Simulation summary

crystal  symmetry  case  method  remark  result
Y2CaAs2  P4/mbm, tetragonal  -  optB88-vdW  -  density of states within about 0.2 eV of the Fermi energy 0.282 states/eV per atom
La4Ge2As  I-42d, tetragonal  substitutional Al impurity at the Ge site (AlGe), 1/8 substitution  PET-OMat-S (machine-learned potential)  -  substitution energy E_sub 1.55 eV
Ca2Ge3O8  C2/m  (110) surface, 10.3 Å film  HISS  -  calculated band gap 5.78 eV
SnCuPd2  P4/mmm, tetragonal  substitutional Pb impurity at the Sn site (PbSn), dopant: Pb, 12.5%  r2SCAN  -  density of states within about 0.4 eV of the Fermi energy 0.402 states/eV per atom
Hf2TiTe6  -  neutral Ti-on-Te antisite (next to 3 Hf) in a sheet, 27-atom cell  rev-vdW-DF2  doubtful  work function Φ 4.68 eV
Ir7NiSn3Ge  Cm  -  SevenNet-l3i5 (machine-learned potential)  -  volume 15.9 Å³/atom
AgPd  P-6m2, hexagonal  (11-20) surface, d_slab = 7.0 Å  BLYP  -  density of states within about 0.2 eV of the Fermi energy 0.589 states/eV per atom
FeGeOSe  Pca21, orthorhombic  2D sheet, 2 layers thick  rVV10  not the ground state; doubtful: the cells may differ in a second way, such as a distortion that only some of them made, so their differences needn't come from the stated change  largest local spin magnetic moment μ_spin 3.296 μ_B
AuYCaSeTe2  Cmcm, orthorhombic  substitutional Hg impurity at the Au site (HgAu), 1/6 substitution  r²SCAN+rVV10  -  substitution energy E_sub 1.04 eV
GaHg2CuTe2S2  C2, monoclinic  -  PBEsol  -  volume 25.8 Å³/atom
RhRu5  P-6m2, hexagonal  (11-20) surface, d_slab = 4.0 Å  SOGGA  doubtful: it includes the strain energy of another functional's geometry  surface formation energy 3.69 J m⁻²
ScGa4InN6  Pmm2, orthorhombic  -  MACE-MPA-0 (machine-learned potential)  -  volume 12.8 Å³/atom
AgSrBaSbO6  I-4, tetragonal  -  TM  doubtful: the cell and its end members may not have kept one structure  Ba2AgSbO6–Sr2AgSbO6 mixing energy (I4/m endmembers as reference) 4.426 meV atom⁻¹
thortveitite-type indium germanate  C2/m, monoclinic  substitutional Nb impurity at the In site (NbIn), 1/6 substitution  r2SCAN  -  lattice parameter along the a axis 6.886 Å; b-axis length 8.688 Å; unit-cell parameter c 4.957 Å; ⟨dNN⟩ (dopant site, 6-fold coordination) 2.055 Å; atomic volume change ΔΩ/Ω0 0.984 %
Ta4C2SbAs  P-6m2, hexagonal  -  SevenNet-0 (machine-learned potential)  without LO-TO splitting  highest optical phonon frequency at Γ 459 1/cm
Fe2ScYCGe2  Cm, monoclinic  -  MACE-MPA-0 (machine-learned potential)  -  VRH shear modulus G 49.57 GPa; Hill-averaged Young's modulus 129.2 GPa; VRH Poisson's ratio 0.303; polycrystalline longitudinal sound velocity 5.308 km s⁻¹; polycrystalline shear wave velocity 2.821 km s⁻¹; Debye temperature derived from elastic moduli 377.7 K